## A15 Mo₃Sn
the RPA on formation and cohesion (on r²SCAN's orbitals) results
cohesive energy in the random-phase approximation: 5.60 eV/atom

## TiRh (space group P4/mmm)
the RPA on formation and cohesion (on r²SCAN's orbitals) results
cohesive energy in the random-phase approximation: 5.86 eV/atom